Calculated properties

formula & space group & functional & volume [Å³ per atom] \\
\hline
ScNbNi$_2$Si$_2$ & Pmn2$_1$, orthorhombic & r²SCAN & 13.9 \\
Ca(OH)$_2$·H$_2$O & Pmc2$_1$, orthorhombic & r2SCAN+rVV10 & 8.2 \\